SevenNet-0 (machine-learned potential) gives SrCuBr4 (space group I4/mcm, #140) a ΔEf of -1.3 eV/atom. r²SCAN+rVV10 predicts that Li4Co7O16 (space group P21, #4) has a ΔEf of -1.4 eV/atom. DFT-LDA gives LaCrSi (space group P4/nmm, #129) (remark: doubtful: it includes the strain energy of another functional's geometry) a ΔEf of -0.2 eV/atom. r2SCAN meta-GGA predicts that ScTiNi2 (space group P4/mmm, #123) has a ΔEf of -0.4 eV/atom. r²SCAN+D3(BJ)-ATM predicts that C11H24Cl6Ga2Te2 (space group P-1, #2) (remark: doubtful: the cell isn't fully relaxed) has a ΔEf of -0.4 eV/atom. r²SCAN+SOC gives Sn2HgBi2 (space group I4/mmm, #139) (remark: doubtful: it includes the strain energy of another functional's geometry) a ΔEf of 0.2 eV/atom. TM gives TiRh2Al (space group Fm-3m, #225) a ΔEf of -1.0 eV/atom. HSE06 hybrid DFT gives HfTiP (space group P-62m) (remark: doubtful: it includes the strain energy of another functional's geometry) a ΔEf of -1.2 eV/atom. MACE-MPA-0 (machine-learned potential) predicts that Fe2Co9Pd (space group P3m1, #156) has a ΔEf of 0.1 eV/atom. BLYP predicts that CrNi7 (space group Fm-3m, #225) (remark: doubtful: it includes the strain energy of another functional's geometry) has a ΔEf of 0.1 eV/atom. r2SCAN meta-GGA gives BaCo2Cl6 (space group P-31m, #162) a ΔEf of -1.5 eV/atom. r²SCAN+D3(BJ) gives C18H8N4Se2 (space group C2/m, #12) a ΔEf of 0.1 eV/atom.